Computed values

CoRhTiSe4 [Cm] | r²SCAN | CBM effective mass 0.54 m0
triclinic C9H6N2S [P-1, #2] | r2SCAN+rVV10 | CBM effective mass 2.70 m0
monoclinic SrCaTi2Ge2O10 [P2_1, #4] | r²SCAN | CBM effective mass 1.60 m0
Fr2NaPmCl6 [Fm-3m] | r2SCAN+rVV10 | CBM effective mass 1.80 m0
rhombohedral Na3CdIn3Cl8 [R-3m, #166] | r2SCAN+rVV10 | CBM effective mass 0.62 m0
GaTe [C2/m] | r2SCAN+rVV10 | CBM effective mass 0.37 m0
monoclinic K3Tl3OsO8 [C2/m, #12] | r²SCAN | CBM effective mass 1.80 m0
K2SrCeSe4 [P2/m] | r2SCAN+rVV10 | CBM effective mass 28.00 m0
monoclinic C9H13NO4 [P2_1, #4] | r2SCAN+rVV10 | CBM effective mass 6.80 m0
MgPSeS2 [C2/m] | r2SCAN+rVV10 | CBM effective mass 0.64 m0
tetragonal Ba4Np3S10 [I4/mmm, #139] | r2SCAN+rVV10 | CBM effective mass 4.40 m0
orthorhombic PtF4 [P2_12_12_1, #19] | r²SCAN | CBM effective mass 8.10 m0
orthorhombic Ba3CuSb2O9 [Cmc2_1, #36] | r²SCAN | CBM effective mass 0.36 m0
triclinic Tl3HgNp3S8 [P-1, #2] | r2SCAN+rVV10 | CBM effective mass 3.10 m0
delafossite AgCrO2 | r2SCAN+U | CBM effective mass 0.90 m0
AgSbO3 [Fd-3m] | r²SCAN | CBM effective mass 0.26 m0
Li3SmY2Se6 [C2/m] | r²SCAN | CBM effective mass 0.46 m0
orthorhombic CaLaAl3O7 [Cmm2, #35] | r²SCAN | CBM effective mass 0.55 m0
CsCdCmTe3 [Cmcm] | r2SCAN+rVV10 | CBM effective mass 5.80 m0
orthorhombic F [Cmce, #64] | r2SCAN+rVV10 | CBM effective mass 2.90 m0
tetragonal Tl2MnGeSe4 [I-42m, #121] | r2SCAN+rVV10 | CBM effective mass 0.42 m0
trigonal Ba3NiTa2O9 [P-3m1, #164] | r2SCAN+U | CBM effective mass 1.20 m0
rhombohedral Tl2Ba(CO3)2 [R-3m, #166] | r²SCAN | CBM effective mass 0.79 m0
tetragonal AlAm2TaO6 [I4/m, #87] | r²SCAN | CBM effective mass 0.96 m0